First-principles data

Task: estimate the transition-state theory on r2SCAN+rVV10 result for the reaction hexyne → C6H10(HO)* (in which the surface's Si-O bond parts, with what it took from the surface in brackets; hexyne = 3-hexyne) on amorphous SiO2 with 4.1 OH per nm² (1.45 nm² cell, gas at 10 Pa) (remark: this method missed its lab check on sticking probabilities; one patch of a glass that a learned potential made; the slab has a lower form; with estimated vibrations).
Answer: log10 of the net rate per site in s⁻¹, ignoring competing reactions (150 °C) -14.9, log10 of the net rate per site in s⁻¹, ignoring competing reactions (250 °C) -12.3, log10 of the net rate per site in s⁻¹, ignoring competing reactions (350 °C) -10.5 and log10 of the net rate per site in s⁻¹, ignoring competing reactions (450 °C) -9.3